Computed values

According to DD-RSH-CAM, an iodine dopant on a selenium site (ISe) in orthorhombic Sb2Se3 (Wyckoff position 4c, coordinated by 3 Sb at an average distance of 2.76 Å) has a distance from the I atom to its nearest neighbour, Sb (charge +1) of 3.09 Å, a displacement of the I atom from the lattice site (charge +1) of 0.25 Å, a distance from the I atom to its nearest neighbour, Sb (charge -1) of 3.10 Å and a displacement of the I atom from the lattice site (charge -1) of 0.27 Å.